Computed values

With r²SCAN, from the Fermi surface, we obtain for ordered CuCd0.5Zn0.5Te2 in Pmn2_1, no. 31 an average plasma frequency of 3.03 eV. Calculations on Cu3AsS2 in Imm2, no. 44 with r²SCAN, from the Fermi surface yield an average plasma frequency of 3.98 eV. With r²SCAN, from the Fermi surface, we obtain for the sodium hafnium sulfide Na2Hf3S6 in C2/m, no. 12 an average plasma frequency of 3.58 eV. Calculations on the lithium nickel palladium antimonide LiNiPdSb in P4/nmm, no. 129 with r²SCAN, from the Fermi surface yield an average plasma frequency of 5.83 eV. Calculations on the thallium bismuth telluride TlBi2Te3 in P-3m1, no. 164 with r²SCAN+rVV10, from the Fermi surface yield an average plasma frequency of 3.88 eV. With r²SCAN+rVV10, from the Fermi surface, we obtain for Li15Mg9Pd11AgSn12 in P3m1 an average plasma frequency of 5.66 eV. With r²SCAN+rVV10, from the Fermi surface, we obtain for the niobium telluride Nb3Te4 in P6_3/m, no. 176 an average plasma frequency of 1.61 eV. With r²SCAN, from the Fermi surface, we obtain for intermetallic HfMo in Pm-3m, no. 221 an average plasma frequency of 8.43 eV. With r²SCAN, from the Fermi surface, we obtain for BC in Fm-3m, no. 225 an average plasma frequency of 13.56 eV. Calculations on Cu3SeS2 in R-3m, no. 166 with r²SCAN, from the Fermi surface yield an average plasma frequency of 3.98 eV. Calculations on intermetallic Mo2Tc in I4/mmm, no. 139 with r²SCAN, from the Fermi surface yield an average plasma frequency of 8.45 eV. With r²SCAN+rVV10, from the Fermi surface, we obtain for the cadmium scandium telluride CdScTe in P4/nmm, no. 129 an average plasma frequency of 4.27 eV.